First-principles data

HSE run on hexagonal La2O3, Y_La–Zr_La (remark: a level of Zr_La(0) may be missing) finished: pair binding energy (energy cost of separating the pair) for neutral defects = 0.15 eV
r²SCAN run on (010)-oriented Y2MgHfO6 surface (#14), top layer half a layer of O, then half a layer of O and YO finished: outward relaxation of surface O atoms relative to the slab center = -0.16 Å
HSE run on HfZrO4 (Pc), Ta on Hf's site next to a vacancy of Hf, an ordered alloy (remark: the host may rearrange around Ta_Hf–v_Hf(+1); shallow levels aren't counted) finished: highest stable charge state = 1 e
r²SCAN run on δ-NbN, single iridium impurity atom (remark: it replaces N) finished: dissolution enthalpy under solute-saturated conditions = 3.85 eV, volume change of the host lattice = 15.1 Å³ per solute atom
r²SCAN+rVV10 with HSE06 band edges run on beta-GaS (#194), V_S center, at the allowed chemical potentials that minimize its formation energy finished: defect formation enthalpy with the Fermi energy at midgap = 1.60 eV
r²SCAN with HSE06 band edges run on beta-Ga2O3 (#12), Pt_Ga center, 4i site, fractional coordinates 0.34, 0, 0.19, growth regime where this defect forms most readily (remark: further charges may be stable) finished: defect formation enthalpy with the Fermi energy at midgap = 0.24 eV
r²SCAN+rVV10 run on (201)-oriented ordered SrSe0.25S0.75 surface (#12), top layer half a layer of Se, then Sr, from the bulk band edges finished: conduction band minimum below the vacuum level = 2.5 eV
r²SCAN with HSE06 band edges run on Hf3GeO8 (#215), O_i center, at the allowed chemical potentials that minimize its formation energy (remark: further charges may be stable) finished: formation energy at the VBM for charge state +1 = 2.50 eV, formation energy at the VBM for charge state 0 = 3.52 eV, formation energy at the VBM for charge state -1 = 6.29 eV, formation energy at the VBM for charge state -2 = 8.76 eV
r²SCAN run on (001)-oriented NaPr2OsO6 surface (#14), top layer half a layer of Pr, then O, from the bulk band edges (remark: 4f levels left out) finished: conduction band minimum below the vacuum level = 1.3 eV
r²SCAN run on (101)-oriented Zn2OS surface (#122), top layer half a layer of Zn, then S finished: outward relaxation of surface Zn atoms relative to the slab center = -0.54 Å
r²SCAN with HSE06 band edges run on NaErS2 (#166), V_Er center, at the allowed chemical potentials that minimize its formation energy (remark: further charges may be stable) finished: defect formation enthalpy with the Fermi energy at midgap = 1.93 eV
r²SCAN run on Sr2YSbO6 (R-3), (01-12) surface, ending in O over 2 Sr, from the bulk band edges finished: conduction band minimum below the vacuum level = -0.1 eV
r²SCAN+rVV10 with HSE06 band edges run on ordered Hg0.25Cd0.75Te (#121), Er_Hg center, at the allowed chemical potentials that minimize its formation energy finished: formation energy at the VBM for charge state +1 = 0.46 eV, formation energy at the VBM for charge state 0 = 1.60 eV
r²SCAN+rVV10 with HSE06 band edges run on GeSb2Te4 (#160), Sb_i center (remark: further charges may be stable) finished: E(3+/2+) - E_VBM = 0.25 eV, E_CBM - E(3+/2+) = 0.15 eV, E(2+/+) - E_VBM = 0.26 eV, E_CBM - E(2+/+) = 0.14 eV, E(+/0) - E_VBM = 0.40 eV, E_CBM - E(+/0) = 0.00 eV
r²SCAN run on (010)-oriented marcasite-type NiSe2 surface (#58), top layer Se, then Ni, from the bulk band edges finished: VBM depth below vacuum = 5.1 eV
HSE run on NbVO4 (C2/m), (010) surface, ending in NbVO4 over NbVO4, from the bulk band edges finished: conduction band minimum below the vacuum level = 3.1 eV
r²SCAN+U run on Ca0.9Sr0.1Ni4O8 (#166), disordered solid solution finished: E_f = -1.3 eV/atom
r²SCAN run on (100)-oriented NaAlF4 surface (#63), top layer NaAlF4, then NaAlF4, from the bulk band edges finished: conduction band minimum below the vacuum level = 0.7 eV
HSE run on 4H-SiC (#186), P_Si–Ti_Si finished: net spin moment at charge +1 = 0 μB, net spin moment at charge 0 = 1 μB
r²SCAN run on Co(Sn0.25Zr0.75)2 (#140), disordered solid solution finished: atomic volume = 18 Å³/atom
HSE run on MgZnSe2 (Cm), Al on Zn's site, site 2a at 0.75 0 0.25 finished: E(+/0) - E_VBM = 2.96 eV, E_CBM - E(+/0) = 0.04 eV
r²SCAN+U run on (001)-oriented Cs2KTiF6 surface (#71), top layer KTiF4, then F, from the bulk band edges finished: conduction band minimum below the vacuum level = 1.2 eV
HSE run on rhombohedral LaAlO3, Mg_Al–Mg_Al (remark: the host may rearrange around Mg_Al–Mg_Al(0)) finished: net spin moment at charge 0 = 0 μB
r²SCAN with HSE06 band edges run on La6WO12 (#148), V_W center finished: number of singly occupied orbitals in the -4 charge state = 0.00, number of singly occupied orbitals in the -6 charge state = 0.00